Simulation summary

- bare AlN(10-10) surface, surface Al atom (bonded to 3 N; 2.8 Å below the adsorbate-free surface's top heavy atom) beside intact adsorbed BF3, areal coverage of 1.08 per square nanometer: r2SCAN ΔSCF on r2SCAN+rVV10 geometries (remark: its lab check passed, but had no case like this; its calibration, in a metal, may not carry over; at best metastable, as a reacted form is lower; a bond of the surface opens) Al 2p3/2 core-level binding energy (CLBE, from the surface's pre-adsorption vacuum level, aligned to one measured peak) 78.60 eV